Compound & Space group & System & Method & Remark & Result \\
\hline
SnSi4C5 & I-4m2 & -0.75% biaxial strain in the (100) plane & DFT (PBE) & - & energy difference ΔE with respect to the unstrained lattice 2.025 meV per atom; mean biaxial stress (tension positive) -3.688 GPa \\
GaAl2Sb3 & Cm & Cm order & r2SCAN0 & doubtful: it includes the strain energy of another functional's geometry & configurational energy (Imm2 ordering taken as zero) 0.175 meV per atom \\
Hf1 S4 Sn1 & P2/m & - & PBE+D3(BJ) & without LO-TO splitting & highest-frequency Γ mode without LO–TO splitting 326 cm⁻¹ \\
Au1 In1 S3 & C2/c & biaxial ε_∥ = -1.2%, (100) plane & r2SCAN meta-GGA & - & calculated direct band gap 0.808 eV \\